{"compound": "Ta4InTe4Se4(0 0 1) surface", "space_group": "F-43m, no. 216", "system": "5.5 Å thin film", "method": "DFT (r2SCAN)", "work function [eV]": 4.67}
{"compound": "YSeH(11-20) surface", "space_group": "P-6m2, no. 187", "system": "5.7 Å thin film", "method": "HSE06@PBE", "calculated smallest direct gap [eV]": 2.028}
{"compound": "Sc3Zn2InO8", "space_group": "Cm, no. 8", "system": "Ti atom occupying a Sc lattice site (TiSc) (site 3 of 3), 1 of 6 replaced", "method": "DFT-PBE", "remark": "doubtful: it includes the strain energy of another functional's geometry", "substitution energy [eV]": 1.43}
{"compound": "Sn4Se5S3", "space_group": "Cm", "method": "DFT (LDA)", "remark": "doubtful: the gap is so narrow that the bands may be inverted", "hole mass (harmonic mean over directions) [m_e]": 0.719}